First-principles data

compound & space group & system & theory & remark & result \\
\hline
cubic BAs & - & substitutional Ge impurity at the B site, with the pure elements as reservoirs & rev-vdW-DF2 with HSE06 band edges & not checked against measurements & formation energy with Fermi level in mid gap 2.25 eV; most stable charge with Fermi level in mid gap 1 e \\
2H-MoS2 & P63/mmc & Ti on Mo's site, with the pure elements as reservoirs & r²SCAN+rVV10 with HSE06 band edges & not checked against measurements & formation energy with Fermi level in mid gap -0.90 eV; most stable charge with Fermi level in mid gap -1 e \\
cubic Sc2O3 & Ia-3 & interstitial Na, with the pure elements as reservoirs & hybrid DFT (HSE06) & a lower state may be missing; not checked against measurements & formation energy with Fermi level in mid gap 1.17 eV; most stable charge with Fermi level in mid gap 1 e; formation energy with Fermi level at valence band top (charge +1) -1.69 eV; formation energy with Fermi level at valence band top (charge 0) 3.42 eV \\
α-Ga$_{2}$O$_{3}$ & R$\bar{3}$c, rhombohedral & Mg interstitial defect, with the pure elements as reservoirs & r²SCAN with HSE06 band edges & a lower state may be missing; not checked against measurements & formation energy with Fermi level in mid gap -2.24 eV; most stable charge with Fermi level in mid gap 2 e \\
Si$_{2}$ON$_{2}$ & Cmc2$_{1}$, orthorhombic & Ru interstitial defect, with the pure elements as reservoirs & hybrid DFT (HSE06) & a lower state may be missing; a hybrid suits this metal reservoir poorly; not checked against measurements & formation energy with Fermi level in mid gap 4.90 eV; most stable charge with Fermi level in mid gap 1 e; formation energy with Fermi level at valence band top (charge +2) 0.05 eV; formation energy with Fermi level at valence band top (charge +1) 1.60 eV; formation energy with Fermi level at valence band top (charge 0) 5.11 eV; formation energy with Fermi level at valence band top (charge -1) 9.20 eV \\
WO$_{3}$ & P2$_{1}$/c, monoclinic & C interstitial defect, with the pure elements as reservoirs & rev-vdW-DF2 with HSE06 band edges & a lower state may be missing; not checked against measurements & formation energy with Fermi level in mid gap -2.90 eV; most stable charge with Fermi level in mid gap 4 e \\
tetragonal PbTiO$_{3}$ & P4mm, tetragonal & substitutional As impurity at the Pb site, with the pure elements as reservoirs & r²SCAN with HSE06 band edges & not checked against measurements & formation energy with Fermi level in mid gap 1.04 eV; most stable charge with Fermi level in mid gap 1 e \\
In$_{4}$AsP$_{3}$ & P$\bar{4}$3m, cubic & substitutional H impurity at the P site, an ordered alloy, with the pure elements as reservoirs & rev-vdW-DF2 with HSE06 band edges & not checked against measurements & formation energy with Fermi level in mid gap 1.92 eV; most stable charge with Fermi level in mid gap 0.00 e \\